Simulation summary

According to OFR2, ZnHg2Te3 (Cmc21) (remark: doubtful: it includes the strain energy of another functional's geometry) has an E_f of -0.26 eV atom⁻¹. At the DFT (r2SCAN) level, CdCoOS (P4/nmm) shows an E_f of -0.75 eV atom⁻¹. According to DFT (LDA), Ge4P5N3 (R3) (remark: doubtful: it includes the strain energy of another functional's geometry) has an E_f of 0.04 eV atom⁻¹. At the WC level, CoNiSi (P6_3/mmc) (remark: doubtful: it includes the strain energy of another functional's geometry) shows an E_f of -0.47 eV atom⁻¹. According to DFT (LDA), In4BiAs2Sb (P-4m2) (remark: doubtful: it includes the strain energy of another functional's geometry) has an E_f of -0.09 eV atom⁻¹. At the DFT (r2SCAN) level, In3Al5PAs7 (R3m) shows an E_f of -0.52 eV atom⁻¹. At the DFT (LDA) level, C10H18Br2N4Te2Sn (P-1) (remark: doubtful: it includes the strain energy of another functional's geometry) shows an E_f of -0.21 eV atom⁻¹. At the DFT (r2SCAN) level, Sc3Li4Si4 (Immm) shows an E_f of -0.51 eV atom⁻¹. At the WC level, Sb2S2Te (I4/mmm) (remark: doubtful: it includes the strain energy of another functional's geometry) shows an E_f of -0.13 eV atom⁻¹. According to RPA@r2SCAN, ordered Sn0.5Ge0.5O2 (I-4) has an E_f of -1.64 eV atom⁻¹. According to hybrid DFT (HSE06), Ti3HfCN3 (P4/mmm) has an E_f of -1.60 eV atom⁻¹. According to PET-OMat-S (machine-learned potential), MnCo4Al5 (P4/mmm) has an E_f of -0.54 eV atom⁻¹. At the DFT (r2SCAN) level, TiPt7 (I4/mmm) shows an E_f of -0.51 eV atom⁻¹. At the rVV10 level, SrPtCl6 (R-3m) shows an E_f of -1.39 eV atom⁻¹. At the DFT (r2SCAN) level, ZnGeO3 (R-3c) shows an E_f of -1.72 eV atom⁻¹. At the SCAN level, Pd2Cu3Au3 (P2/m) (remark: doubtful: it includes the strain energy of another functional's geometry) shows an E_f of -0.07 eV atom⁻¹. According to DFT (PBEsol), Ga4Al3InAs6Sb2 (Cm) has an E_f of -0.25 eV atom⁻¹. At the DFT (LDA) level, AgIn3Sb2Te2 (P-4m2) (remark: doubtful: it includes the strain energy of another functional's geometry) shows an E_f of -0.13 eV atom⁻¹. According to rev-vdW-DF2, ZnAl4As4S (R3m) (remark: doubtful: it includes the strain energy of another functional's geometry) has an E_f of -0.57 eV atom⁻¹. At the r2SCAN+D3(BJ) level, C24H16N2 (P2_1/c) shows an E_f of -0.03 eV atom⁻¹. At the DFT (r2SCAN) level, NbMnAs (P-62m) (remark: not the ground state; doubtful) shows an E_f of -0.47 eV atom⁻¹. At the SevenNet-l3i5 (machine-learned potential) level, Rh3Al4 (R-3m) shows an E_f of -0.98 eV atom⁻¹. According to DFT (r2SCAN), Pd2SbTe3 (P-3m1) has an E_f of -0.32 eV atom⁻¹. At the DFT (r2SCAN) level, KIrF6 (R-3m) shows an E_f of -2.10 eV atom⁻¹.